With r2SCAN, we obtain for an O atom (bonded to 1 In and 2 Zn; 3.14 Å from the defect) at an O vacancy with one H 3.4 Å away (charge -1; as H on metal; the missing O was bonded to 3 In and 1 Zn; the metals nearest to the vacant site are In at 1.7 Å, In at 2.0 Å, In at 2.4 Å, In at 2.5 Å and Zn at 3.7 Å) in amorphous In-Zn oxide (In:Zn = 5:1) (remark: not checked against measurements; a learned potential made the glass; the structure isn't a minimum in HSE06; it may ionize in a larger cell; metals trap two of the electrons, and in HSE06 such forms are almost never as stable as charge +1; without the cell's charged background, about 0.2 eV higher per unit of positive charge; with the core hole its sign may differ) an initial-state O 1s core-level binding energy shift relative to the O average in the defect-free film of 0.06 eV and an O 1s binding energy shift in the initial-state approximation, relative to the same atom without the defect of 0.36 eV.
With r²SCAN with HSE06 band edges + a polaron self-interaction correction, we obtain for Er on Sn's site in Zn2SnO4 [P4122] (remark: may be too deep; a charge may not be stable; the host's gap may be too narrow; the carriers probably lie mostly on the host's atoms; this method missed its lab check; 4f levels left out) a (0/−) defect level above the top of the valence band of 0.94 eV and a (0/−) defect level below the bottom of the conduction band of 2.33 eV.
Calculations on a vacancy of Hf next to interstitial Li in monoclinic HfO2 [P21/c] (charge -1) with r2SCAN yield a Bader effective charge of an individual Hf atom at a distance of 3.7 Å from the defect center of 2.61 e.
With r2SCAN, we obtain for an O atom (bonded to 1 In, 1 Ga and 1 Zn; 2.79 Å from the defect) at interstitial H (charge -1; as a hydroxyl; nearest metals Ga at 2.5 Å, Zn at 2.6 Å, Zn at 2.6 Å, Zn at 2.9 Å and Ga at 2.9 Å) in a-In–Ga–Zn–O with cation ratio In:Ga:Zn = 1:1:4 (remark: such values missed their lab check; a learned potential made the glass; it may ionize in a larger cell; metals trap two of the electrons, and in HSE06 such forms are almost never as stable as charge +1; the sign means little, as η is near 1) a C_Q(¹⁷O) of 3.46 MHz and a η (EFG) of 0.91.
With r2SCAN, we obtain for Pt diffusing by the vacancy mechanism in tantalum nitride TaN [P6̄2m] (substituting for Ta, as a complex with a vacant Ta site) a Bader charge of Pt in the lowest-energy configuration of -0.27 e, a magnetic moment of Pt in the lowest-energy state of 0 Bohr magnetons, a ΔV_rel (ground state) of -2.4 Å3, a minimum Pt-N distance in the ground state of 2.13 angstrom and a minimum Pt-Ta distance in the ground state of 2.50 angstrom.
Calculations on the etch step (*N)2(*NH)SiF + HF(g) → (*N)2SiF2···*NH2 (HF adding across the Si-N back bond (to *NH); biaxially strained by +4%) on (0001) surface of β-Si₃N₄ terminated by NH₂ (6.0 nm⁻²) and NH (6.0 nm⁻²) (supercell cross-section 1.62 nm²) with HSE06-D3(BJ)//r²SCAN+rVV10 (remark: r2SCAN+rVV10 missed its lab check on barriers; a higher saddle may lie on the way) yield an activation energy E_a with respect to the adsorbed reactant state of 1.37 eV.
Calculations on F⁻-induced Si–N bond scission in SiF₃-NHSiH₃ (a cluster representing silicon nitride) in water (extra explicit waters: 4, etchant: 1 M, mechanism: associative) with DLPNO-CCSD(T)/CBS//B3LYP-D4 plus ωB97M-V/SMD solvation (remark: this method missed its lab check; the change with temperature is unreliable; ωB97M-V's Si-N barriers are far below those from measured etch rates) yield a log10(k_Eyring/s⁻¹) per bond at 80 °C with 1 mol/L etchant of 4.8.
With ωB97M-V//ωB97X-D3(BJ), we obtain for the protonolysis reaction B(CH₃)₃(g) + CH₃OH(g) → B(CH₃)₂(OCH₃)(g) + CH₄(g) an Eckart tunnelling factor κ at 100 °C for the highest TS of 4.4, an Eckart tunnelling factor κ at 200 °C for the highest TS of 2.3, an Eckart tunnelling factor κ at 300 °C for the highest TS of 1.7 and an Eckart tunnelling factor κ at 400 °C for the highest TS of 1.5.
Calculations on the reaction Ru(cymene)(tmm)* → Ru(cymene)* + tmm* on Ru(0001) precovered with 1.9 tmm per nm² (1.59 nm² cell, cymene: p-cymene, tmm: trimethylenemethane) with harmonic transition-state theory on RPBE//rev-vdW-DF2 (remark: only an estimate, as no saddle converged; may be too fast, as any rise to the separated fragments isn't counted) yield a log10 of the reactive uptake coefficient at 300 °C, excluding site blocking by the layer of -38.2.
Calculations on Zn on Ga's site next to a vacancy of Ga in wurtzite GaN [P63mc] (net spin 3 μB at charge -1 and 2 μB at charge -2) with HSE06 + one-dimensional multiphonon theory (remark: the spin is unsure; the pair isn't bound at some charges; from an extrapolated curve; other routes probably dominate; such values missed their lab check badly, and real capture can be far faster) yield a direct multiphonon electron capture cross-section at 300 K, charge state -1 of 2e-23 cm², a direct multiphonon electron capture cross-section at 150 K, charge state -1 of 1.9e-24 cm², a direct multiphonon electron capture cross-section at 450 K, charge state -1 of 1.3e-22 cm², an electron capture coefficient C_n at 300 K by direct multiphonon capture, initial charge state -1 of 5.2e-16 cm³/s and an activation energy of the electron capture cross-section near 300 K, charge state -1 of 0.11 eV.
Calculations on Au at the Pb position in galena (PbS) [Fm3̄m] (best-case growth conditions for incorporation, μ_Au = 0 eV and μ_Pb = -1.16 eV with the elemental standard states as zero) with r²SCAN+rVV10 with HSE06 band edges (remark: not checked against measurements) yield an E_f(q = +1, E_F = E_VBM) of 1.51 eV, an E_f(q = -1, E_F = E_VBM) of 0.96 eV and a ΔH_f (E_F = E_VBM + E_g/2) of 0.55 eV.
With HSE06, we obtain for a substitutional Co atom in diamond-cubic Ge (at the measured lattice, charge -1, spin 1, about C3v symmetry, nucleus: Ge with 1 Co at 2.36 Å and 3 Ge at 2.43 to 2.47 Å, 2.36 Å from the atom with the most spin, mean of 3 alike) (remark: sensitive to the k-mesh) an atomic spin population (Voronoi partitioning) of -0.004 electrons, a local s-channel spin population (PAW-sphere projection) of 0.004 electrons, a p-orbital spin population in the atom's PAW sphere of -0.027 electrons and a d-orbital spin population in the atom's PAW sphere of 0.002 electrons.
Calculations on a P–vacancy defect pair (P(Se)–V(Se)) in 2H-WSe₂ (2H polytype, at the measured lattice, charge -1, C1 symmetry, local vibrational mode: the 2nd highest of 3) with PBEsol yield a harmonic frequency ω of 338 cm^-1.
Calculations on the reaction Ga* + 3 F* + 3 Hacnac(g) → Ga vacancy + Ga(acnac)3(g) + 3 HF(g) (acnac = 4-iminopent-2-en-2-olate) at a top Ga atom (originally bonded to 3 F and 2 O) on fluorinated β-Ga₂O₃(010), θ(F) = 11.6 nm⁻² (1.37 nm^2 surface supercell) with rev-vdW-DF2//r²SCAN+rVV10 (remark: r2SCAN+rVV10 missed its lab check on which materials etch; the surface is metastable, as it has a lower form) yield an overall reaction energy per atom removed of 3.47 eV.
With harmonic transition-state theory on r²SCAN+rVV10//rev-vdW-DF2, we obtain for the reaction Rh(EtCp)(cod)* + O* → Rh(cyclo[CCH2CH2CHCHCH2CH2CH])(EtCp)* + OH* on Rh(100) (cod: 1,5-cyclooctadiene) (remark: the same calculation in rev-vdW-DF2 missed its lab check on barriers; an adsorbed state has a lower form, perhaps behind a barrier) a base-10 logarithm of the per-site forward rate constant in s⁻¹ at 200 °C and unit coverages of -0.4, a base-10 logarithm of the per-site forward rate constant in s⁻¹ at 300 °C and unit coverages of 1.8 and a base-10 logarithm of the per-site forward rate constant in s⁻¹ at 400 °C and unit coverages of 3.4.
Calculations on a P–Ti defect pair (P(C)–Ti(Si)) in 4H-SiC [P6₃mc] (4H polytype, charge 0, spin 1/2, on the quasi-cubic site of C and the quasi-cubic site of Si, about Cs symmetry, nucleus: C with 3 Si at 1.83 to 1.86 Å and 1 Ti at 1.97 Å, 1.97 Å from the atom with the most spin) with r²SCAN on HSE06 geometries (remark: not fully relaxed) yield an atomic spin population (Voronoi partitioning) of -0.010 electrons.
Calculations on a Zn atom (bonded to 4 O; 3.59 Å from the defect) (the lower in coupling of 2 such) at an O vacancy (charge +2; the missing O was bonded to 1 In and 3 Zn; nearest metals Zn at 2.4 Å, Zn at 2.5 Å, Zn at 2.7 Å, Zn at 3.1 Å and In at 3.1 Å) in amorphous oxide of In and Zn in the atomic ratio 1:5 with r2SCAN (remark: such values missed their lab check; a learned potential made the glass; includes a lasting rearrangement of the glass) yield a ⁶⁷Zn quadrupolar coupling constant C_Q of 13.3 MHz and a η (EFG) of 0.75.
With HSE06 ΔSCF on r²SCAN+rVV10 geometries, we obtain for a surface Ga atom (bonded to 3 O, and to N of the adsorbate; 1.5 Å below the adsorbate-free surface's top heavy atom) beside the adsorbed product of the step O-SnMe(NMe2)2* + H2O → O-SnMe(NMe2)(OH)* + HNMe2 (earlier: SnMe(NMe2)3 binds at O-H and loses NMe2 as HNMe2) on amorphous InGaZnO₄ surface with OH at an areal density of 6.9 nm⁻² (coverage = 0.86/nm2) (remark: its lab check passed, but had no case like this; one small patch, and a learned potential made the glass; the surface is metastable, as it has a lower form; the product may have lower forms) an E_B(Ga 2p3/2) − E_B(substrate Ga 2p3/2) of 0.58 eV.
Calculations on a Ga atom (bonded to 4 O; 3.48 Å from the defect) at an O vacancy (charge 0; the missing O was bonded to 1 In and 2 Ga; nearest metals Ga at 1.8 Å, In at 1.8 Å, Ga at 2.6 Å, Ga at 3.3 Å and Ga at 3.3 Å) in a-In–Ga–Zn–O with cation ratio In:Ga:Zn = 1:4:1 with r2SCAN (remark: such values missed their lab check; a learned potential made the glass) yield a ⁷¹Ga quadrupolar coupling constant C_Q of 14.0 MHz and a η (EFG) of 0.57.
With rev-vdW-DF2 with HSE06 band edges, we obtain for a Zn interstitial in indium aluminum phosphide InAl₃P₄ [P4̄3m] (ordered structure, atoms exchanged with the bulk elements) (remark: a lower state may be missing; not checked against measurements) a ΔH_f (E_F = E_VBM + E_g/2) of 1.98 eV and a ground-state defect charge for E_F − E_V = E_g/2 of 2 e.
Calculations on the reaction Ir(acac)(CO)* → Ir(acac)* + CO* on Si-terminated IrSi(011) (axes b < a < c) (acac: acetylacetonate) with rev-vdW-DF2 (remark: this method missed its lab check) yield a barrier height from the adsorbed reactant to the transition state of 1.48 eV.
With harmonic transition-state theory on RPBE//rev-vdW-DF2, we obtain for AlH(CH₃)₂* → Al(CH₃)₂* + H* on Cl-precovered, Al-terminated Al₃Ti(110) (10.0 Cl/nm²) (cell cross-section 1.4 nm^2) (remark: the layer has a lower arrangement that the search missed; the barrier may be far too high, as the path may not begin at the reactant's lowest pose; the saddle has no imaginary mode on a rigid slab; the surface itself rearranges; may include a further rebuilding of the surface; any barrier to entering the layer is left out) a log10 of the reactive uptake coefficient at 300 °C, excluding site blocking by the layer of -5.1.
Calculations on the recoil ejection of MoS from the surface of clean Mo(110) + 4.8 S/nm² (outward-normal kick to the whole MoS group incl. shared ligands, 10 Mo-Mo, 1 Mo-S and 2 S-Mo bonds to the surface, Mo 1.74 Å below the highest atom, 0.84 nm² cell, 0 K, single trajectory at 11.47 eV recoil) with r²SCAN molecular dynamics yield a potential energy change at 13.99 fs of 1.64 eV, a potential energy change at 27.81 fs of 3.26 eV, a potential energy change at 42.6 fs of 4.70 eV, a potential energy change at 59.45 fs of 5.81 eV, a potential energy change at 79.73 fs of 7.30 eV and a potential energy change at 105.84 fs of 8.24 eV.
Calculations on an O vacancy with added 2 F near the interface of SiO2 on the polar faces of 4H-SiC (5.0 Å into a-SiO₂ from interface 1 (a-SiO₂ on Si-face (0001) 4H-SiC)) with r2SCAN (remark: one site in one model; not checked against measurements) yield a passivation reaction energy E_r w.r.t. F₂ molecules, with the Fermi energy at the centre of the 4H-SiC band gap (negative values exothermic) of -9.98 eV and a passivation reaction energy (negative if exothermic) from 2 HF, releasing H2 (Fermi level at mid-gap of 4H-SiC) of -4.35 eV.
Calculations on SiHF₂ adsorbed on silicon-terminated ZrSi₂(021) (lattice axes c < a < b) with optB88-vdW//rev-vdW-DF2 (remark: the same calculation in rev-vdW-DF2 missed its lab check) yield an E_f [HF(g)/SiH₄(g)/H₂(g) reference] of -3.45 eV.
Calculations on Ta at the In position in wurtzite InN (q = +2, defect density 1×10²⁰ cm⁻³, without phonon-carrier scattering) with PBEsol (partly with r²SCAN force constants) + T-matrix and Boltzmann transport (remark: the same calculation in r2SCAN missed its lab check on dopants that give free carriers; the defect's scattering is probably a little low; from a small supercell, whose images affect the defect strongly; the host's gap nearly or wholly closes in this functional) yield an in-plane (⊥ c) lattice thermal conductivity at 300 K of 66.3 W/(m K) and a c-axis lattice thermal conductivity κ_L at 300 K of 69.4 W/(m K).
With HSE06, we obtain for amorphous SnO₂ containing an H_i defect (averaged across samples) (remark: a learned potential made the glass; not checked against measurements; the RPA puts such levels lower in energy; some of its traps are shallow in r2SCAN, and may ionise in a larger cell) a defect level +1/-1 below E_C (positive = below the CBM), with each charge state at its minimum-energy site of -0.65 eV.
Calculations on cyclo[CH(SiI)CHCHCHCH] on NiSi(010) with mixed Ni–Si termination (cell axes ordered b < a < c) with rev-vdW-DF2 yield a maximum C-C bond length within the adsorbate of 1.55 angstrom.
Calculations on the reaction HBr(g) → Br(surface) + 1/2 H2(g) on Br-adsorbed InP(110) (θ = 5.4 Br/nm², initially adsorbate-free surface) (1.47 nm^2 surface supercell) with HSE06//r²SCAN+rVV10 (remark: r2SCAN+rVV10 missed its lab check on metals; a rebuilt layer, which a real surface needn't reach) yield an average reaction energy from zero to this coverage of -0.94 eV.
With CCSD(T)//ωB97X-D3(BJ), we obtain for the gas-phase dissociative ionization e⁻ + AlF3(thf) → AlF2(thf)⁺ + F + 2 e⁻ (thf: tetrahydrofuran) (remark: not checked against measurements) a thermodynamic threshold (T = 0 K) of 12.94 eV.
Calculations on an In atom (bonded to 5 O; 3.99 Å from the defect) at an O vacancy (charge 0; the missing O was bonded to 2 In, 1 Ga and 1 Zn; nearest metals Ga at 1.4 Å, In at 2.0 Å, In at 2.2 Å, Zn at 2.6 Å and Ga at 3.2 Å) in a-In–Ga–Zn–O with cation ratio In:Ga:Zn = 3:1:1 with r2SCAN (remark: such values missed their lab check, which had only other elements; a learned potential made the glass; it may ionize in a larger cell) yield a QCC C_Q for In-115 of 217 MHz and a η (EFG) of 0.84.
With LC-ωPBE-D3(BJ)/SMD//B3LYP-D4, we obtain for the cleavage of the In–N bond by aqueous F⁻ in the In(OH)₂(H₂O)-NHIn(OH)₂(H₂O) cluster model of InN (3 additional explicit waters, etchant concentration 1 mol/L, via initial coordination of the entering group to the metal) (remark: this method missed its lab check; the change with temperature is unreliable; the metal has fewer neighbors than in many solids, so may react far more easily than its film; the metal may hold too few waters; ωB97M-V's barriers on metals are below measured ones; forms with a further bridge, which can be much lower, were left out) a log10(k_Eyring/s⁻¹) per bond at 80 °C with 1 mol/L etchant of 3.1.